DFT results

an isolated pair of neutral Sr and In atoms, lowest electronic state found, spin-unrestricted | scalar-relativistic r2SCAN | expectation value of S² (1.3 Å apart): 0.76 | expectation value of S² (1.4 Å apart): 0.76 | expectation value of S² (1.5 Å apart): 0.76 | expectation value of S² (1.6 Å apart): 3.76 | expectation value of S² (1.8 Å apart): 3.76 | expectation value of S² (2 Å apart): 3.76
an isolated pair of neutral Mn and Ru atoms, lowest electronic state found, spin-unrestricted | scalar-relativistic r2SCAN | expectation value of S² (0.6 Å apart): 3.91 | expectation value of S² (0.7 Å apart): 3.79 | expectation value of S² (0.8 Å apart): 3.82 | expectation value of S² (0.9 Å apart): 3.77 | expectation value of S² (1 Å apart): 3.79 | expectation value of S² (1.1 Å apart): 3.86
pair of neutral Tc and Lu atoms in vacuum, lowest electronic state found, unrestricted calculation | scalar-relativistic r2SCAN | expectation value of S² (0.35 Å apart): 2.01 | expectation value of S² (0.4 Å apart): 1.01 | expectation value of S² (0.45 Å apart): 0.00 | expectation value of S² (0.5 Å apart): 0.00 | expectation value of S² (0.6 Å apart): 0.00 | expectation value of S² (0.7 Å apart): 0.00
pair of neutral Re and Pt atoms in vacuum, lowest electronic state found, unrestricted calculation | scalar-relativistic r2SCAN | expectation value of S² (0.45 Å apart): 0.75 | expectation value of S² (0.5 Å apart): 3.76 | expectation value of S² (0.6 Å apart): 3.76 | expectation value of S² (0.7 Å apart): 8.76 | expectation value of S² (0.8 Å apart): 8.76 | expectation value of S² (0.9 Å apart): 8.76
pair of neutral Ti and Sr atoms in vacuum, lowest electronic state found, unrestricted calculation | scalar-relativistic r2SCAN | expectation value of S² (0.6 Å apart): 2.02 | expectation value of S² (0.7 Å apart): 0.00 | expectation value of S² (0.8 Å apart): 0.00 | expectation value of S² (0.9 Å apart): 2.01 | expectation value of S² (1 Å apart): 6.01 | expectation value of S² (1.1 Å apart): 6.01
pair of neutral Y and La atoms in vacuum, lowest electronic state found, unrestricted calculation | scalar-relativistic r2SCAN | expectation value of S² (0.35 Å apart): 0.00 | expectation value of S² (0.4 Å apart): 0.00 | expectation value of S² (0.45 Å apart): 0.00 | expectation value of S² (0.5 Å apart): 6.01 | expectation value of S² (0.6 Å apart): 2.01 | expectation value of S² (0.7 Å apart): 6.01
an isolated pair of neutral Ne and Lu atoms, lowest electronic state found, spin-unrestricted | scalar-relativistic r2SCAN | expectation value of S² (2 Å apart): 0.82 | expectation value of S² (2.2 Å apart): 0.83 | expectation value of S² (2.4 Å apart): 0.89 | expectation value of S² (2.6 Å apart): 0.89 | expectation value of S² (2.8 Å apart): 0.89 | expectation value of S² (3 Å apart): 0.89
pair of neutral Br and Sb atoms in vacuum, lowest electronic state found, unrestricted calculation | scalar-relativistic r2SCAN | expectation value of S² (2.2 Å apart): 2.01 | expectation value of S² (2.4 Å apart): 2.01
pair of neutral Na and Hg atoms in vacuum, lowest electronic state found, unrestricted calculation | scalar-relativistic r2SCAN | expectation value of S² (2 Å apart): 0.75 | expectation value of S² (2.2 Å apart): 0.75 | expectation value of S² (2.4 Å apart): 0.75 | expectation value of S² (2.6 Å apart): 0.75 | expectation value of S² (2.8 Å apart): 0.75 | expectation value of S² (3 Å apart): 0.75
pair of neutral Na and Ar atoms in vacuum, lowest electronic state found, unrestricted calculation | scalar-relativistic r2SCAN | expectation value of S² (0.9 Å apart): 0.75 | expectation value of S² (1 Å apart): 0.75 | expectation value of S² (1.1 Å apart): 0.75 | expectation value of S² (1.2 Å apart): 0.75 | expectation value of S² (1.3 Å apart): 0.75 | expectation value of S² (1.4 Å apart): 0.75
pair of neutral Se and Ba atoms in vacuum, lowest electronic state found, unrestricted calculation | scalar-relativistic r2SCAN | expectation value of S² (0.3 Å apart): 2.01 | expectation value of S² (0.35 Å apart): 2.01 | expectation value of S² (0.4 Å apart): 0.00 | expectation value of S² (0.45 Å apart): 0.00 | expectation value of S² (0.5 Å apart): 2.00 | expectation value of S² (0.6 Å apart): 12.01
pair of neutral O and I atoms in vacuum, lowest electronic state found, unrestricted calculation | scalar-relativistic r2SCAN | expectation value of S² (0.5 Å apart): 0.76 | expectation value of S² (0.6 Å apart): 0.76 | expectation value of S² (0.7 Å apart): 0.75 | expectation value of S² (0.8 Å apart): 0.75 | expectation value of S² (0.9 Å apart): 0.75 | expectation value of S² (1 Å apart): 0.76